Computed values

Crystal	Space group	Method	Real part of the relative permittivity at 633 nm	Im(ε) at 633 nm
La2FeRu3	R-3m, No. 166	DFT-r2SCAN	-8.6	26
ZnIn2Sn	P4/mmm	DFT-r2SCAN	-44	16